* Al (space group Fm-3m), vacancy-mediated jump of one Zn solute atom into an adjacent vacant Al site, jump vector (0, 0.5, 0.5) in fractional coordinates, jump length 2.83 Å: PBEsol + a wind-force scattering model (remark: the same calculation in r2SCAN missed its lab check) electron-wind coefficient K, the wind's effective charge times the resistivity (negative if pushed along the electron flow) (current along the jump) -73 μΩ cm